First-principles data

PBE gives tetragonal RuHfPb2O6 in P4mm (under 10 GPa) a density of states N(E) averaged over approximately E_F ± 0.2 eV of 0.351 states/eV per atom, a spin polarization around the Fermi energy of -13.43 % and a largest single-site spin moment (m_max) of 0.987 μ_B.
PBE predicts that HfZr3N4 in Cmmm has a density of states N(E) averaged over approximately E_F ± 0.2 eV of 0.316 states/eV per atom.
r²SCAN predicts that rhombohedral CdIr4 in R-3m has a density of states N(E) averaged over approximately E_F ± 0.2 eV of 0.881 states/eV per atom.
PBEsol predicts that tetragonal Pd2LaP2 in I4/mmm has a density of states N(E) averaged over approximately E_F ± 0.2 eV of 0.300 states/eV per atom.
PBE predicts that tetragonal TiPbO2Te in I4mm (under 10 GPa) has a density of states N(E) averaged over approximately E_F ± 0.2 eV of 0.265 states/eV per atom.
WC predicts that orthorhombic ReW3 in Immm (uniaxial strain ε = +1.6% along [010]) has a density of states N(E) averaged over approximately E_F ± 0.2 eV of 0.663 states/eV per atom and an average v_F of 6.080 10⁵ m/s.
WC gives monoclinic Al2CaC2 in P2/m a density of states N(E) averaged over approximately E_F ± 0.2 eV of 0.271 states/eV per atom, a shear modulus (VRH average) of 56.10 GPa, a Hill Young's modulus E_H of 141.8 GPa, a Poisson's ratio ν_H in the Hill approximation of 0.264, a v_L (polycrystal) of 8.066 km s⁻¹ and an aggregate shear-wave velocity V_S of 4.567 km s⁻¹.
rSCAN gives tetragonal NiTiSi2 in P4/mmm a density of states N(E) averaged over approximately E_F ± 0.2 eV of 0.445 states/eV per atom and an average v_F of 4.577 10⁵ m/s.